According to DFT (LDA), Cu2InO4Sc(0 1 0) surface [C2/m, #12] (6.4 Å film) has an average nearest-neighbor distance of 1.856 angstrom, a geometric slab thickness excluding atomic radii of 4.825 angstrom and a minimum nearest-neighbour distance of 1.791 angstrom.

According to hybrid DFT (HSE06), an ultrathin sheet of Bi5SbSe9 (remark: doubtful: it includes the strain energy of another functional's geometry) has an enthalpy of mixing from the two-dimensional end members Sb2Se3 and Bi2Se3 of the same structure type of -1.659 meV/atom.

According to DFT-PBE, Al2Ga3Sb5 [Cm, #8] has a unit-cell edge length a of 7.623 angstrom, a unit cell dimension b of 4.403 angstrom and a unit cell dimension c of 18.11 angstrom.

At the DFT-PBE level, an ultrathin sheet of MoO6W [Pmc21, #26] (2 layers) shows a calculated E_g of 0.51 eV.